GGA-PBEsol run on MgSe (P4₂/mnm, No. 136) finished: volume per atom = 27 Å^3/atom
WC run on Al2Tl2SSe3 (P3m1) finished: volume per atom = 22 Å^3/atom